Calculated properties

According to MACE-MPA-0 (machine-learned potential), Co₃PdNi₃ intermetallic [I4mm] has a volume of 12 Å³ per atom.
According to MACE-MPA-0 (machine-learned potential), SrCuO₄ (strontium copper oxide) [P1̄] (remark: doubtful: it relaxed to a cell whose proportions differ from the given one's by over 8%; without LO-TO splitting) has a highest zone-center phonon of 1054 cm⁻¹.
According to GGA-PBEsol, the (1 0 0) surface plane of Cd₂HgTe₃ (cadmium mercury telluride) [Pmn2₁] (9.2 Å thick film) has an ionization energy of 5.1 eV.
At the PET-OMat-S (machine-learned potential) level, tin monocarbide [P2/m] shows a volume of 24 Å³ per atom.
According to GGA-PBEsol, the (010) surface of HfNiGe [Pnma] (5.7 Å film) has a work function of 4.4 eV.
According to GGA-PBEsol, Ru₂Ir₂Co intermetallic [R3m] has a formation energy of 0.1 eV per atom.
At the r2SCAN+rVV10 level, the (101̄0) surface plane of MgFe₂ intermetallic [P6₃/mmc] (4.1 Å thick film) shows a surface energy of 1.6 J/m².
At the r2SCAN+SOC level, the (110) surface of Ti2W [I4/mmm] (9.0 Å film) shows a surface energy of 2.2 J/m².
At the r²SCAN level, titanium substituting for yttrium (Ti_Y) (site 3 of 3) in MgY₂Zn₃ intermetallic [P3̄m1] (1 in every 12 substituted) shows a lattice constant a of 4.817 Å, a lattice constant c of 12.09 Å, a mean distance from the doped site to its 14 nearest neighbours of 3.053 Å and a change in volume per atom of -2.361 %.
According to HSE, a neutral boron vacancy (V_B) in Al₂GaBAs₄ [Pmm2] (relative to the pure elements, supercell of 64 atoms) (remark: doubtful: it includes the strain energy of another functional's geometry) has a formation energy of 2.3 eV.
At the r²SCAN level, zinc substituting for aluminum (Zn_Al) in Ru₂CoCu₄Al intermetallic [R3m] (1 in every 4 substituted) shows a density of states within about 0.4 eV of the Fermi level of 0.574 states/eV per atom, a spin polarisation near the Fermi level of -10.05 %, a net spin moment of the cell of 13.71 μB and a largest spin moment on one atom of 2.113 μB.
According to r²SCAN, a (010)-cut slab of MnCr₂TaO₈ (manganese chromium tantalum oxide) (thickness ≈ 10 Å, indices referred to the ordered cell) (remark: not the ground state) has a work function of 6.7 eV.